DFT results

At the hybrid DFT (HSE06) level, YVB4 (space group Pbam) (r2SCAN structure, axes c < a < b) shows a Fermi velocity averaged over the Fermi surface of 3.74 ×10⁵ m/s.